First-principles data

We ran r2SCAN+rVV10 on a free-standing (001) film of 8 cation layers cut from polar orthorhombic (Pca21) Hf0.5Zr0.5O2 (polar axis c, Hf and Zr in alternate planes, with 2 × (O replaced by 2 F) on each face per 26 Å² cell, faces named by its polarization as cut) (remark: not checked against measurements; the film left that phase as it relaxed, and what it became depends on the search) and found that its average Bader charge on the cations of cation plane 7, counting from the surface with positive polarization charge is 2.66 e and its average Bader charge on the cations of cation plane 8, counting from the surface with positive polarization charge is 2.77 e.